formula	case	theory	remark	segregation energy at the most stable site, relative to the most stable site in bulk Ir (negative = bound) [eV]
molybdenum at a Σ7 (321)[1̄11] symmetrical tilt grain boundary in face-centered cubic iridium	with 1.21 solute atoms per square nanometre	PBEsol	the same calculation in r2SCAN missed its lab check; the solute's site lies off the boundary plane	-0.01